Computed values

According to LAK, SrTi<sub>2</sub>Ir<sub>3</sub> [P4/mmm, No. 123] (remark: doubtful: it includes the strain energy of another functional's geometry) has a formation energy per atom of -0.77 eV atom⁻¹.

According to PBEsol, LaMnPb [P4/nmm] (remark: not the ground state) has a magnetic moment of 1.25 Bohr magnetons per atom.